Crystal  Space group  Theory  Result
ZnInIO6  P42nm  r²SCAN+rVV10  E_hull (compound itself excluded from the hull) -44 meV/atom
Rb4CuCl5  C2/m  r²SCAN+rVV10  E_hull (compound itself excluded from the hull) 62 meV/atom
Ca3La8N9H2  C2/m  r²SCAN+rVV10  E_hull (compound itself excluded from the hull) 14 meV/atom
YRu  Pm-3m  PBE  E_hull (compound itself excluded from the hull) 53 meV/atom
K2HfI6  P-3  rev-vdW-DF2  E_hull (compound itself excluded from the hull) 33 meV/atom
Na3B7O12  I-43d  r2SCAN  E_hull (compound itself excluded from the hull) 75 meV/atom
BeInF5  Pnma  r²SCAN+rVV10  E_hull (compound itself excluded from the hull) 22 meV/atom
CsCu2Si  P63/mmc  r²SCAN+rVV10  E_hull (compound itself excluded from the hull) 55 meV/atom; D(EF) 0.43 per eV per atom